Simulation summary

CsRbCd2SbAs in Imm2; HSE06; heat of formation: -0.47 eV/atom
Mo3PtSe4Te4 in R3m; LDA (remark: doubtful: it includes the strain energy of another functional's geometry); heat of formation: -0.35 eV/atom
tetragonal Ni2InSnBi2 in P4_2/mcm, No. 132; PBEsol; heat of formation: -0.05 eV/atom
HgZnSSe in Cm; PET-MAD-S 1.6+D3(BJ) (machine-learned potential); heat of formation: -0.57 eV/atom